crystal & space group & case & method & result & experiment \\
\hline
CdPbO2 & - & sheet, +2% biaxial strain in its plane & DFT (PBEsol) & average nearest-neighbor distance 2.239 Å; separation of the outermost nuclei along the surface normal 1.571 Å; shortest bond length from Pb to its first coordination sphere 2.372 Å; longest Pb bond length in the first coordination shell 2.372 Å & - \\
orthorhombic CuGdZn & Imm2 & - & DFT (PBE) & electronic density of states near the Fermi level (within about 0.2 eV) 0.857 states/eV per atom; spin polarization near E$_{F}$ 2.95 %; maximum local spin moment 6.839 μ_B & - \\
Bi3SbTe6 & Pm & - & GFN1-xTB (tight binding) & volume 30.4 A^3/atom & - \\
orthorhombic Co$_{2}$Ni$_{3}$Si$_{10}$ & Immm & +2% biaxial strain in the (001) plane & r2SCAN meta-GGA & calculated bandgap energy 0.00 eV & - \\
LaMoP3 & Ama2 & at 2 GPa & DFT (PBEsol) & volume 21.8 A^3/atom & - \\
cubic MgSr & Pm$\bar{3}$m & - & PET-MAD-S 1.6 (machine-learned potential) & volume 37.5 A^3/atom & - \\
TaGe2 & P6222 & +1% uniaxial strain along [0001] & WC & calculated bandgap energy 0.00 eV & unstrained TaGe2 (C40, P6222): band gap = 0 eV (a metal, no gap) \\
monoclinic IrK$_{4}$O$_{6}$Ru & C2 & - & DFT (PBE) & avg. NN distance at the K site (6 neighbors) 2.676 Å & - \\